DFT results

RPBE//r²SCAN+rVV10 run on NiCl2(10-14) with a single NiCl2 unit added, reaction Ni* + Cl* + HBr(g) → NiBr* + HCl(g) at the added Ni atom (originally bonded to 4 Cl), periodic surface cell, 1.44 nm² in area (remark: not checked against measurements; its electronic state is in doubt) finished: reaction energy of the ligand's uptake = -0.17 eV
r²SCAN on HSE06 geometries run on hafnium zirconate (HfZrO4) (Pc, no. 7), complex of a La-for-Zr substitution and a W-for-Hf substitution, polar orthorhombic phase, Hf and Zr in alternate (001) planes, charge -1, spin 1, about C1 symmetry, nucleus: O with 1 W at 2.10 Å, 2 Zr at 2.15 to 2.32 Å and 1 Hf at 2.21 Å, 2.1 Å from the atom with the most spin (remark: in a test radical the isotropic part was over 25% off the all-electron value) finished: isotropic ¹⁷O hyperfine constant A_iso = -2.26 MHz, ¹⁷O dipolar hyperfine coupling T (A∥ = a_iso + 2T) = 1.58 MHz
r²SCAN+rVV10 run on (0001)-oriented wurtzite Al0.67Sc0.33N between short-circuited titanium-terminated TiN(111) electrodes, 8 cation planes thick, ordered alloy with zigzag chains of the rarer cation, rock-salt TiN strained to fit the film, abrupt single-domain model, polarized from bottom to top, with one added N atom in the top electrode, one per 55 Å², neutral cell, planes counted from the interface that the polarization points away from (remark: not checked against measurements; the electrode is strained by up to 5.6%) finished: mean cation Bader charge q_Bader in cation plane 7 = 2.22 e, mean cation Bader charge q_Bader in cation plane 8 = 1.74 e
r²SCAN ΔSCF on r²SCAN+rVV10 geometries run on HfO2(-111) (monoclinic, clean surface), surface Hf atom (bonded to 6 O, and to Cl of the adsorbate; 1.3 Å below the adsorbate-free surface's top heavy atom; one of 4 alike) beside reacted GeCl4 (split into Cl3Ge (on Hf and O) and Cl (on Hf)), 0.76 nm⁻² coverage (remark: its lab check passed, but had no case like this; other products may be lower; less sure for a transition metal in a compound) finished: binding energy offset of the hafnium 4f7/2 photoemission peak from the substrate's own peak = 0.11 eV, Hf 4f7/2 XPS shift due to initial-state effects, measured from the substrate's own peak = 0.09 eV, Hf 4f7/2 final-state shift vs. the substrate line = 0.02 eV
HSE06-D3(BJ)//r²SCAN+rVV10 run on amorphous Si3N4 with F and NH surface densities of 4.3 and 4.3 nm⁻², respectively, etch step (*N)2(*NH)SiF + F2(g) → (*N)2SiF2···*NHF (F2 adding across the Si-N back bond (to *NH)), reacting Si with initial Si–F 1.59 Å and Si–N 1.69, 1.80 and 1.84 Å, 1.16 nm² supercell (remark: not checked against measurements; its edge-sharing tetrahedra may be unusually reactive; one patch of a glass that a learned potential made; one site of one small amorphous model; other bonds change too; the surface is metastable, as it has a lower form) finished: product energy minus the sum of the isolated reactant energies = -4.85 eV
LAK on r²SCAN geometries run on a-GaZnO (Ga:Zn = 1:2), Ga atom (bonded to 4 O; 3.93 Å from the defect) at interstitial H (charge -1; as H on metal; nearest metals Ga at 1.7 Å, Zn at 1.7 Å, Ga at 2.6 Å, Zn at 2.9 Å and Zn at 3.3 Å) (remark: such values missed their lab check; a learned potential made the glass; usually not the lowest form at this charge) finished: nuclear quadrupole coupling constant C_Q of ⁷¹Ga = 18.1 MHz
r²SCAN on HSE06 geometries run on C (Fd-3m), Zn on C's site, charge 0, spin 1, about C2v symmetry, nucleus: C with 4 C at 1.50 to 1.56 Å, 1.5 Å from the atom with the most spin, mean of 2 alike finished: spin density integrated over the atom's Voronoi cell = 0.011 electrons
HISS run on monoclinic zirconium(IV) oxide (P21/c, no. 14), Fe-for-Zr substitution, total spin moment of 5 μB in the -1 charge state and 4 μB in the -2 charge state finished: mass-weighted displacement ΔQ between charge states -1 and -2 = 1.59 amu^½ Å, peak atomic displacement for the -1/-2 charge-state pair = 0.17 Å
PBEsol on rescaled r²SCAN geometries (VASP) run on aluminium nitride (AlN) (F-43m, no. 216), Bi_N at the ISF on the (111) plane, charge state 0 (remark: not checked against measurements) finished: E_seg at the site nearest the fault plane, negative for binding = 0.322 eV, ΔE_seg (most favorable site near the fault, negative = segregation favored) = -0.163 eV
PBEsol ΔSCF on r²SCAN+rVV10 geometries run on pristine Au(111), Cl atom (in ClH2Si; bonded to Si) of the adsorbed product of the step SiH2Cl2 → SiH2Cl* + Cl*, 0.86 nm⁻² coverage (remark: its lab check passed, but had no case like this; the real surface's full reconstruction is left out; the product may have lower forms) finished: binding energy of the Cl 2p3/2 photoemission line (zero at the Fermi level, calibrated using one measured line) = 198.69 eV
r2SCAN run on Fe at the coincidence boundary between Mo (001) and TiN (001), area per solute 0.79 nm², supercell with 8:9 surface cells, rotation angle 45°, in-plane strains in TiN of -0.7% and -0.7% (remark: this method missed its lab check; an idealized interface, with no sites tried inside the TiN) finished: solute-induced change in the work of separation per solute atom in the Rice-Wang model, solute on the Mo side after fracture (negative = embrittling) = 0.73 eV, solute-induced change in work of separation, with the solute on the Mo side after fracture = 0.15 J m⁻²
PBEsol + dilute-defect thermodynamics with r²SCAN vibrations run on Al2Ca (Fd-3m, no. 227), interstitial Al, two Al atoms sharing one Al site (split interstitial), lowest in energy of those found (remark: not checked against measurements) finished: log10 of the equilibrium defect concentration per lattice site at 400 °C in the stoichiometric crystal = -18.7, log₁₀ of the thermal-equilibrium defect concentration per lattice site at 400 °C for an 0.2 at.% Al excess = -16.6, log₁₀ of the thermal-equilibrium defect concentration per lattice site at 400 °C for an 0.2 at.% Ca excess = -21.1
r²SCAN+rVV10 run on sphalerite-type AlN with In and La occupying 12.5% and 12.5% of the cation sublattice, respectively, zero external stress, random alloy modelled by one Al36In6La6N48 SQS finished: average Bader charge of Al = 2.48 e, average Bader charge of La = 1.80 e, average Bader charge of In = 1.48 e, average Bader charge of N = -2.27 e
DD-r²SCAN run on cubic yttrium sesquioxide (Ia-3, no. 206), Sb-for-Y substitution, on Y bonded to 6 O at 2.28 Å on average, magnetization 0 μB per cell at charge -2 and 1 μB per cell at charge -3 (remark: it has rearranged away from the named sites; one charge is never the lowest (negative U); the host itself traps this carrier about as well) finished: ε(-2/-3) − Ev = 6.11 eV, Ec − ε(-2/-3) = 0.71 eV
HSE06 run on MgZnSe2 (P-4m2), O on Se's site, an ordered alloy finished: only stable charge state = 0.00 e
r2SCAN run on Cu diffusion along the coincidence interface of Ru(0001) with β-Si3N4(0001), 25:3 supercell match, relative rotation 30°, with the strain (2.6% and 2.6%) applied to Si3N4 (remark: this method missed its lab check; an idealized interface) finished: Cu_Ru–V_Ru pair migration barrier along [2-1-10] = 2.28 eV, Cu_Ru–V_Ru pair migration barrier along [01-10] = 2.28 eV, activation energy for migration of the Cu interstitial or interstitialcy along [2-1-10] = 2.37 eV, activation energy for migration of the Cu interstitial or interstitialcy along [01-10] = 2.37 eV
HSE06 ΔSCF on r²SCAN+rVV10 geometries run on silicon (100) surface (2×1) whose dimers each carry one hydrogen atom and one OH group, with all the groups on the same side of the row, N atom (in a molecule with no bond to the surface; bonded to 2 C and Hf; one of 3 alike) of intact adsorbed HfCp(NMe2)3, 0.85 nm⁻² coverage (remark: its lab check passed, but had no case like this; the surface is metastable, as it has a lower form) finished: binding energy Eb of the nitrogen 1s level with respect to the vacuum level of the surface without adsorbates (calibrated to one measured line) = 402.97 eV
HSE06 run on zincblende gallium monoarsenide (F-43m, no. 216), Zr-for-Ga substitution, charge 0, spin 1/2, about D2 symmetry, nucleus: Zr with 4 As at 2.61 Å, part of the defect and with the most spin (remark: hardly checked against measurements for such a metal; much of the isotropic part may be the PAW potential's error; the isotropic part is numerically unsure by about 3 MHz; the orbital term is left out, and may be large; the isotropic part lacks core polarization) finished: A(⁹¹Zr) principal value (smallest in magnitude) = 30.1 MHz, ⁹¹Zr hyperfine interaction tensor eigenvalue of second-largest magnitude = 41.8 MHz, ⁹¹Zr hyperfine interaction tensor eigenvalue of greatest magnitude = 85.8 MHz
r2SCAN run on interstitial H near the interface of SiO2 on Si(111), 2.0 Å into the amorphous SiO2 from interface 1, bonded to 1 O at charge +1, bonded to 1 Si at charge -1, Fermi level at the VBM of Si, against H2 molecules (remark: one site in one model; its rebonding leaves an atom further out short of a bond; the defect moves or rebonds away from this site; not checked against measurements) finished: formation energy of the 0 charge state = 1.03 eV
r2SCAN run on ruthenium monosilicide (RuSi) (Pm-3m, no. 221), shear plane (001), shear direction [100], remaining stresses zero (remark: this method missed its lab check; in r2SCAN an instability sets in before the peak) finished: theoretical shear strength at the first true-stress peak = 25.0 GPa, ideal-strength-to-shear-modulus ratio = 0.333
B3LYP-D4/C-PCM run on intermediate in the aqueous cleavage of the Si-H bond of Si-H on the dimer of a nine-atom cage cut from Si(100) and capped with H (a cluster model of silicon) by F⁻, 3 further explicit waters, etchant at 1 mol/L, associative path; at this point: adduct finished: Si-H bond distance (bond to the leaving group) = 1.493 Å, Si-F bond length (entering group) = 1.930 Å, bond angle between the newly attached and departing groups = 86 deg
DD-RSH-CAM run on ferroelectric LiNbO3 (R3c), Fe on Nb's site (remark: this charge state isn't settled) finished: shortest Fe–O bond length, q = +6 = 1.78 Å, iron displacement from the lattice site in the +6 charge state = 1.10 Å, shortest Fe–O bond length, q = +5 = 1.79 Å, iron displacement from the lattice site in the +5 charge state = 1.14 Å, shortest Fe–O bond length, q = +4 = 1.86 Å, iron displacement from the lattice site in the +4 charge state = 0.80 Å
r²SCAN ΔSCF on r²SCAN+rVV10 geometries run on β-phase Ga2O3 (010) facet with a hydroxyl layer of 5.8 terminally bound and 5.8 bridge-bonded OH per nm², surface O atom (bonded to 2 Ga, and to Ga of the adsorbate; 1.7 Å below the adsorbate-free surface's top heavy atom) beside the adsorbed product of the step O-H* + GaEt3 → O-GaEt2* + C2H6, 0.73 nm⁻² coverage (remark: its lab check passed, but had no case like this; the product may have lower forms) finished: binding energy Eb of the oxygen 1s level with respect to the vacuum level of the surface without adsorbates (calibrated to one measured line) = 535.91 eV, binding energy offset of the oxygen 1s photoemission peak from the substrate's own peak = 0.17 eV, O 1s XPS shift due to initial-state effects, measured from the substrate's own peak = 0.20 eV, O 1s final-state shift vs. the substrate line = -0.03 eV
PBEsol + harmonic transition-state theory on rescaled r²SCAN geometries and vibrations run on titanium disilicide (TiSi2) (Cmcm, no. 63), P_i diffusion, in its stable configuration P displaces Si and occupies its site, along [001], where diffusion is fastest, P2 pressure of 1 bar, dilute limit assumed, compound formation neglected (remark: not checked against measurements; the lowest interstitial has a host atom off its site, which may take a high barrier to reach; in the undisturbed crystal it would dissolve less, bind to vacancies more strongly and perhaps move faster; one saddle of the network is mostly a move of host atoms, with an assumed prefactor; a lower path may have been missed; reaching this path from the most stable site may cost more) finished: log10 P (permeability in atoms/m/s, T = 100 °C) = -37.1, log10 P (permeability in atoms/m/s, T = 400 °C) = -13.0, log10 P (permeability in atoms/m/s, T = 800 °C) = -1.7